{"formula": "SrSO3 (strontium sulfite)", "sg": "P21/m", "case": "substitutional vanadium impurity at the S site, 1 out of 6", "xc": "r2SCAN", "remark": "doubtful: it includes the strain energy of another functional's geometry", "ΔE_sub [eV]": -1.62}
{"formula": "C15 HfV2", "sg": "Fd-3m", "case": "Ta(V), 1 out of 16", "xc": "PBE", "ΔE_sub [eV]": -0.06}
{"formula": "stannite CZTS", "case": "Al(Sn), 1 out of 4", "xc": "PBEsol+D3", "remark": "doubtful: it includes the strain energy of another functional's geometry", "ΔE_sub [eV]": -1.55}
{"formula": "C2SiSn", "sg": "P3m1", "case": "Sb(Si) (site 1 of 2), 1 out of 8", "xc": "PET-OMat-S (machine-learned potential)", "ΔE_sub [eV]": 2.31}
{"formula": "Nb3B2", "sg": "P4/mbm", "case": "W substituting for Nb (6-fold site), 1 in 18", "xc": "PBE", "ΔE_sub [eV]": 0.49}
{"formula": "tantalum tungsten sulfide TaWS4", "sg": "P-6m2", "case": "Sb(Ta), 1 out of 4", "xc": "MACE-MPA-0 (machine-learned potential)", "remark": "doubtful: it includes the strain energy of another functional's geometry", "ΔE_sub [eV]": 4.74}
{"formula": "SnGeSiN4", "sg": "Imma", "case": "Ga substituting for Ge, 1 in 4", "xc": "PET-OMat-S (machine-learned potential)", "ΔE_sub [eV]": 0.86}
{"formula": "GaIn3SSe3", "sg": "P3m1", "case": "Ge(In) (site 2 of 3), 1 out of 12", "xc": "LDA", "remark": "doubtful: it includes the strain energy of another functional's geometry", "ΔE_sub [eV]": 1.29}